Simulation summary

At the DFT (r2SCAN) level, SrGa$_2$Se$_4$ (strontium selenogallate) (Cccm) (+1.2% biaxial strain in the (010) plane) shows a largest Ga–ligand distance in the first coordination shell of 2.453 angstrom and a strain along the (010) plane normal of -0.734 %.
According to SevenNet-0 (machine-learned potential), ThCr2Si2-type BaPd$_2$As$_2$ (I4/mmm) has a volume of 21.8 Å³/atom.
According to DFT (PBEsol), Th$_2$FeN$_3$ (Immm) has a volume of 13.7 Å³/atom.
According to DFT (PBE), LaInBi (I4$_1$md) has a density of states within about 0.2 eV of the Fermi energy of 0.539 states/eV per atom.